DFT results

According to PET-OMAD-S (machine-learned potential), GePb2C2 [R3m, no. 160] has a minimum optical phonon frequency ω_min at the Γ point (imaginary modes negative) of 17.73 cm-1.
At the GGA-PBEsol level, Bi2YO4Cl [P4/mmm, no. 123] (ε_biax = +1.5% in the (110) plane) shows a minimum optical phonon frequency ω_min at the Γ point (imaginary modes negative) of 53.83 cm-1, an average ε∞ of 5.666 and an orientationally averaged refractive index in the long-wavelength limit of 2.380.